Simulation summary

## Ta24W7Mn [Fmmm]
r2SCAN results
calculated VBM–CBM gap: 0.00 eV

## Sr16Ge7O29(CO3) [#1], spin-unpolarized
r2SCANh results
enthalpy of formation: -2.71 eV/atom

## Nb5GaSb2 (niobium gallium antimonide) [#140], (1 1 2) face
r2SCAN results
specific surface energy: 1.76 J m-2

## Ba3AlAs3 (barium aluminum arsenide) [#64]
G0W0 with spin-orbit coupling results
calculated VBM–CBM gap: 1.49 eV